First-principles data

| formula | symmetry | theory | result |
|---|---|---|---|
| LuBiO<sub>3</sub> | R-3, no. 148 | r2SCANh | magnetic moment 0.0 μB/atom |
| ScAuGe | P63mc | GGA-PBE | density 9.15 g/cm³; energy above competing phases -33 meV/atom; cohesive energy 4.37 eV/atom; states at Fermi level 0.20 per eV per atom |
| montroseite vanadium(III) oxide hydroxide | - | r²SCAN | largest atomic moment 1.53 μB; magnetisation 0.67 T; size of the spin polarisation at Fermi level 100 %; lead of parallel spins over the best other order 4 meV per magnetic atom |
| NdRhAl<sub>4</sub>Si<sub>2</sub> | P4/mmm, no. 123 | GGA-PBE | volume 18 Å³/atom |